Computed values

[r2SCAN+rVV10] CsHBr2 in Immm: volume per atom = 37.2 Å³ per atom
[r2SCAN+rVV10] CaPdH2 in P4/mmm: volume per atom = 11.8 Å³ per atom
[r2SCAN] Li2ZnIn2 in P4/m: volume per atom = 18.6 Å³ per atom
[r2SCAN] CaAgBi in P63mc: volume per atom = 26.6 Å³ per atom